Calculated properties

Task: estimate the HSE result for an Er_Cd center in ordered Mg0.75Cd0.25Te (space group P-43m, no. 215) (chemically ordered alloy, elemental reservoirs (Δμi = 0 for all species)) (remark: the guest's 4f shell is frozen; not checked against measurements).
Answer: E_form (EF at midgap) -1.50 eV, stable charge state q at midgap EF 1 e and charge-state +1 formation energy (EF at the VB maximum) -2.87 eV

Q: What does HSE give for In_Hf-In_Hf in monoclinic HfO2 (charge -1, spin 1/2, about C1 symmetry, nucleus: Hf with 7 O at 2.01 to 2.26 Å, 3.65 Å from the atom with the most spin) (remark: this charge is never the stable one; the isotropic part lacks core polarization)?
A: The isotropic hyperfine coupling constant of ¹⁷⁷Hf is -1.74 MHz and the ¹⁷⁷Hf anisotropic hyperfine parameter b (A∥ = a + 2b) is 0.03 MHz.

Q: What does r2SCAN with semicore states give for an O atom (bonded to 1 In, 1 Ga and 2 Zn at 1.86 to 2.15 Å) in amorphous mixed oxide of indium, gallium and zinc in the atomic proportions 1:2:1 (sample 5, generated by quenching, no defect introduced) (remark: such values missed their lab check; a learned potential made the glass)?
A: The C_Q (e²qQ/h) of ¹⁷O is -2.89 MHz.

Q: What does r²SCAN give for C_Al-V_Al in α-Al2O3 (space group R-3c, no. 167) (charge +2, C1 but nearly C3 symmetry, local vibrational mode: the highest of 3) (remark: the ground state's spin is unsure)?
A: The kinetic energy distribution (KED) fraction for the C atom in the defect is 0.74, the fraction of the mode's kinetic energy on an O atom 1.29 Å from the defect's C (largest fraction among 3 such atoms) is 0.16, the fraction of the mode's kinetic energy on an O atom 1.29 Å from the defect's C (2nd largest fraction among 3 such atoms) is 0.06, the fraction of the mode's kinetic energy on an O atom 1.29 Å from the defect's C (3rd largest fraction among 3 such atoms) is 0.03 and the inclination to the c axis of the motion of the carbon atom in the defect is 90 degrees.